Calculated properties

- O2 on Zr(0001), with oxygen at 3/8 ML, away from the pair: BEEF-vdW (Quantum ESPRESSO) dissociation barrier of O2 0.00 eV, E_ads(O2, dissociative) -11.0 eV
- O2 on Co(0001), bare: HSE06 (VASP) dissociation barrier of O2 0.15 eV, E_ads(O2, dissociative) -4.73 eV, Φ before O2 adsorption 4.84 eV
- O2 on bare Au_ML/Nb(110): PET-MAD (a learned potential) dissociation barrier of O2 0.00 eV, E_ads(O2, dissociative) -1.54 eV
- O2 on Re(0001) subjected to -4% strain in the presence of 1/2 ML of O adatoms: BEEF-vdW (VASP) dissociation barrier of O2 0.17 eV, E_ads(O2, dissociative) -5.61 eV, Φ before O2 adsorption 6.02 eV
- O2 on bare (111)-oriented rhodium: r²SCAN (VASP, free layers: 2, k points: 12, layers: 4) dissociation barrier of O2 0.00 eV, E_ads(O2, dissociative) -4.18 eV, Φ before O2 adsorption 5.13 eV
- O2 on Sc(0001) precovered with 1/2 ML O: PET-MAD (a learned potential) dissociation barrier of O2 0.00 eV, E_ads(O2, dissociative) -14.3 eV
- O2 on a Rh monolayer on Pt(111) with 1/4 ML of preadsorbed O: BEEF-vdW (VASP) dissociation barrier of O2 0.00 eV, E_ads(O2, dissociative) -3.41 eV, Φ before O2 adsorption 5.80 eV
- O2 with 3/4 ML coadsorbed oxygen on an Ir(111)-supported Re monolayer at -3.6% strain: BEEF-vdW (Quantum ESPRESSO) dissociation barrier of O2 0.43 eV, E_ads(O2, dissociative) -5.05 eV
- O2 on Ru(0001) at +2% strain, with oxygen at 3/4 ML: BEEF-vdW (VASP) dissociation barrier of O2 0.20 eV, E_ads(O2, dissociative) -3.23 eV, Φ before O2 adsorption 6.63 eV
- O2 on a monolayer of Rh on Ir(111), bare: the mean of r²SCAN and BEEF-vdW dissociation barrier of O2 0.00 eV, E_ads(O2, dissociative) -3.82 eV, Φ before O2 adsorption 5.17 eV
- O2 on a Pd monolayer on Pt(111) with 1/2 ML of preadsorbed O: PET-MAD (a learned potential) dissociation barrier of O2 0.00 eV, E_ads(O2, dissociative) -1.42 eV
- O2 with 3/4 ML coadsorbed oxygen on a Co(0001)-supported Os monolayer at +10% strain: r²SCAN (VASP) dissociation barrier of O2 0.80 eV, E_ads(O2, dissociative) -3.14 eV, Φ before O2 adsorption 6.11 eV
- O2 on bare Pt_ML/Re(0001) (ε = -2%): the mean of r²SCAN and BEEF-vdW dissociation barrier of O2 0.27 eV, E_ads(O2, dissociative) -1.14 eV, Φ before O2 adsorption 5.27 eV
- O2 on bare (111)-oriented silver: PET-MAD (a learned potential) dissociation barrier of O2 0.00 eV, E_ads(O2, dissociative) -2.43 eV
- O2 on a Zn monolayer on Os(0001) with 1/4 ML of preadsorbed O: BEEF-vdW (Quantum ESPRESSO) dissociation barrier of O2 0.00 eV, E_ads(O2, dissociative) -3.33 eV
- O2 on Al(111) precovered with 3/4 ML O: PET-MAD (a learned potential) dissociation barrier of O2 0.00 eV, E_ads(O2, dissociative) -12.0 eV